{"compound": "thermal ALD of Ru on Ru(10-15) from Ru(Me-amd)2(CO)2, then O2, then H2", "system": "doses: 10 Pa for 2 s then 100 Pa for 10 s then 100 Pa for 10 s, with 5 s purges, Me-amd: N,N'-dimethylacetamidinate", "method": "a mean-field microkinetic model on optB88-vdW//rev-vdW-DF2 (worse than guessing on published processes)", "remark": "this model missed its lab check; every site acts as a step edge in the model; the precursor already loosens a ligand as it lands; the model has no sink for the precursor's carbon, so any that stays limits growth; unlimited, CVD-like growth from an endless supply of gas, with solid C favoured", "net growth per cycle (GPC) of Ru at 100 °C [atoms/nm²]": 39, "net growth per cycle (GPC) of Ru at 200 °C [atoms/nm²]": 55}